Simulation summary

When Li$_2$Cu$_2$TiS$_4$ in I$\bar{4}$2m is calculated with PBEsol+DMFT, the largest lasting magnetic moment of any d shell in the paramagnetic regime is 0.000 μB and the largest instantaneous d-electron local moment is 1.516 μB.